Computed values

Crystal, Symmetry, Functional, Result
La2GeS, "R-3m, #166", r2SCAN+rVV10, first-neighbor distance r(La–Ge) 3.04 angstrom; first-neighbor distance r(La–S) 3.05 angstrom
Zr2GaC MAX phase, -, r2SCAN, L* 74; colour parameter a* 1; b* (CIELAB color) 0.00; CIELAB chroma 1